DFT results

According to r²SCAN, Gd3MgO (Pm-3m) has a compression modulus of 68 GPa. According to r2SCAN+U, Ag2O7Ra4 (P21/c) has a compression modulus of 78 GPa. According to r2SCAN+rVV10, O7TaY3 (C2221) has a compression modulus of 150 GPa. According to r²SCAN, corundum-type In2O3 (R-3c) has a compression modulus of 176 GPa. Measurements on it find a bulk modulus of 215.1 GPa (hexagonal).